H-covered Co(0001) (1 ML, fcc sites), reaction Ru(tmm)(CO)3 → Ru(tmm)(CO)2* + CO* (Ru(tmm)(CO)3 = tricarbonyl(trimethylenemethane)ruthenium), surface cell area 0.84 nm² | RPBE//r2SCAN+rVV10 (remark: not checked against measurements) | adsorbed-product state energy with respect to the isolated reactants (with annealing of the surface) 2.04 eV
bare TaN(100), cubic phase, distorted, reaction Ru(EtCp)(NC4H4) → Ru(NC4H4)* + EtCp* (Ru(EtCp)(NC4H4) = (ethylcyclopentadienyl)(pyrrolyl)ruthenium), surface cell area 1.54 nm² | RPBE//r2SCAN+rVV10 (remark: not checked against measurements; a structure isn't fully relaxed; its electronic state is in doubt; the ideal slab's distortion is peculiar to this cell) | adsorbed-product state energy with respect to the isolated reactants (with annealing of the surface) 0.24 eV
Co native oxide surface model: wurtzite CoO(0001), 5.7 OH/nm², all bridging, reaction MoO2Cl2 → MoO2Cl* + Cl* at a full inhibitor layer of acetylacetone (enol) (bound by Hacac + OH* → C5H7O2* + H2O; 2.8 per nm²), surface cell area 1.40 nm² | optB88-vdW//r2SCAN+rVV10 (remark: not checked against measurements; this method nearly closes the oxide's gap) | ΔE_rxn (separated reactants → adsorbed products) -2.14 eV
β-Si3N4(0001) with 6.0 Cl and 6.0 NH per nm², reaction Cl* + Hf(NMe2)4 → NMe2* + HfCl(NMe2)3 (Hf(NMe2)4 = tetrakis(dimethylamido)hafnium), 1.50 nm² cell | r2SCAN+rVV10 (remark: not checked against measurements) | ΔE_rxn (separated reactants → adsorbed products) -1.44 eV | reaction energy from the separated reactants to the separated products -0.88 eV | energy cost of desorbing the volatile by-product 0.56 eV
F-terminated amorphous SiO2 (4.1 F nm⁻²), reaction Hf(NEtMe)4 → Hf(NEtMe)3* + NEtMe* (opening one of the surface's Si-O bonds; Hf(NEtMe)4 = tetrakis(ethylmethylamido)hafnium), surface cell area 1.45 nm² | optB88-vdW//r2SCAN+rVV10 (remark: not checked against measurements; one patch of a glass that a learned potential made; the slab has a lower form) | adsorbed-product state energy with respect to the isolated reactants (with annealing of the surface) -2.03 eV
bare (110) face of molybdenum, reaction MoCl5 → MoCl4* + Cl* at a full inhibitor layer of octylphosphonic acid (bound by OctPO3H2 → PC8H18O3* + ½ H2; 5.9 per nm²), less one molecule per cell,, surface cell area 1.54 nm² | r2SCAN+rVV10 (remark: not checked against measurements; a product has no bond to the surface, and might desorb; the reference layer relaxed to a lower form) | ΔE_rxn (separated reactants → adsorbed products) -2.20 eV
Si0.5Ge0.5(100)-(2×1), with one H on each dimer atom, reaction GeCl4 → GeCl3* + Cl* (opening one of the surface's Si-Ge bonds), 1.22 nm² cell | rev-vdW-DF2//r2SCAN+rVV10 (remark: not checked against measurements; one random arrangement of the alloy; other bonds change too) | ΔE_rxn (separated reactants → adsorbed products) 0.17 eV
bare (0001) face of ruthenium, reaction Co(CO)3(NO) → Co(CO)2(NO)* + CO* at a full inhibitor layer of (dimethylamino)trimethylsilane (bound by SiMe3(NMe2) → SiC5H14N* + ½ H2; 1.9 per nm²), less one molecule per cell,, surface cell area 1.57 nm² | optB88-vdW//r2SCAN+rVV10 (remark: not checked against measurements) | ΔE_rxn (separated reactants → adsorbed products) -3.76 eV
clean (110)-oriented NiAl surface, reaction Ru(dmbd)(CO)3 → Ru(dmbd)(CO)2* + CO* (Ru(dmbd)(CO)3 = tricarbonyl(2,3-dimethylbutadiene)ruthenium), surface cell area 0.92 nm² | optB88-vdW//r2SCAN+rVV10 (remark: not checked against measurements) | adsorbed-product state energy with respect to the isolated reactants (with annealing of the surface) -1.97 eV
clean (100)-oriented TiN surface, reaction [C4H9S]* + TiBr4 → Br* + [C4H9S]TiBr3 at a full inhibitor layer of butanethiol (bound by BuSH → C4H9S* + ½ H2; 5.6 per nm²), less one molecule per cell,, surface cell area 1.78 nm² | rev-vdW-DF2//r2SCAN+rVV10 (remark: not checked against measurements; in the adsorbed product the ligand only bridges to the surface; other bonds change too; the reference layer relaxed to a lower form) | ΔE_rxn (separated reactants → adsorbed products) -0.03 eV
hydroxylated h-La2O3(0001) with 10.0 OH nm⁻², reaction MoCl5 → MoCl4* + Cl*, surface cell area 1.20 nm² | rev-vdW-DF2//r2SCAN+rVV10 (remark: not checked against measurements; other bonds change too; the slab has a lower form; the surface has many forms, and lower ones may exist) | ΔE_rxn (separated reactants → adsorbed products) -3.89 eV
bare (111) face of copper, reaction C8H20NSi* → CH2* + C7H18NSi* at a full inhibitor layer of butyl(dimethylamino)dimethylsilane (bound by SiMe2(nBu)(NMe2) → SiC8H20N* + ½ H2; 1.3 per nm²), surface cell area 1.48 nm² | optB88-vdW//r2SCAN+rVV10 (remark: r2SCAN+rVV10 missed its lab check on layers' densities and losses; other bonds change too; the products may lie far above their lowest places) | energy change of reaction, with the products still adsorbed 1.21 eV